r²SCAN run on HfSiSe in P4/nmm, r2SCAN structure finished: average carrier speed at the Fermi level = 8.04 ×10⁵ m/s
r²SCAN run on Cu5Sn2Te7 in C2, r2SCAN-optimized geometry with lattice parameters b < c < a (remark: without dispersion, so weakly bound layers or chains may lie too far apart) finished: average carrier speed at the Fermi level = 4.72 ×10⁵ m/s
LAK run on BaCu6As2 in P4/mmm, r2SCAN-relaxed structure finished: average carrier speed at the Fermi level = 7.10 ×10⁵ m/s
r2SCAN with spin–orbit coupling run on YAgSb2 in P4/nmm, r2SCAN-relaxed structure finished: average carrier speed at the Fermi level = 9.23 ×10⁵ m/s
r²SCAN run on NbPS in Immm, structure optimized with r2SCAN, axes chosen so that c > b > a finished: average carrier speed at the Fermi level = 3.44 ×10⁵ m/s
LAK run on Au in Fm-3m, r2SCAN-relaxed structure finished: average carrier speed at the Fermi level = 15.0 ×10⁵ m/s
r2SCAN with spin–orbit coupling run on Mo3B2 in P4/mbm, r2SCAN structure finished: average carrier speed at the Fermi level = 5.97 ×10⁵ m/s
GGA-PBEsol run on Sr5Al9 in R-3m, r2SCAN-relaxed structure finished: average carrier speed at the Fermi level = 4.82 ×10⁵ m/s
HSE run on BaMgSi in P4/nmm, r2SCAN-relaxed structure (remark: its Fermi surface is small, so slight doping could change this greatly) finished: average carrier speed at the Fermi level = 4.85 ×10⁵ m/s
r²SCAN run on Ba5Al5Pb in P-6m2, r2SCAN-relaxed structure finished: average carrier speed at the Fermi level = 5.11 ×10⁵ m/s
r2SCAN with spin–orbit coupling run on Mg2Ga in P-62c, r2SCAN-relaxed structure finished: average carrier speed at the Fermi level = 7.16 ×10⁵ m/s
GGA-PBEsol run on Zr5Pd9P7 in Amm2, r2SCAN-relaxed structure, a < c < b finished: average carrier speed at the Fermi level = 2.18 ×10⁵ m/s
LAK run on rock-salt SnAs, r2SCAN-relaxed structure finished: average carrier speed at the Fermi level = 15.2 ×10⁵ m/s
r2SCAN with spin–orbit coupling run on Li2PtSb in F-43m, r2SCAN-relaxed structure finished: average carrier speed at the Fermi level = 8.77 ×10⁵ m/s
LAK run on ScRu3C in Pm-3m, r2SCAN structure finished: average carrier speed at the Fermi level = 5.33 ×10⁵ m/s
HSE run on CaPt2Ge2 in P4/nmm, r2SCAN-relaxed structure finished: average carrier speed at the Fermi level = 7.66 ×10⁵ m/s